a-InGaZnO4 at a low density of 4.75 g/cm³, Ga atom (bonded to 4 O; 3.98 Å from the defect) at an O vacancy holding one H (charge -1; as H on metal; the missing O was bonded to 1 Ga and 2 Zn; nearest metals Ga at 1.8 Å, Zn at 2.3 Å, Zn at 2.7 Å, In at 3.1 Å and Ga at 3.8 Å) by LAK on r2SCAN geometries (remark: such values missed their lab check; a learned potential made the glass; metals trap two of the electrons, and in HSE06 such forms are almost never as stable as charge +1) => quadrupole coupling C_Q of ⁷¹Ga 35.4 MHz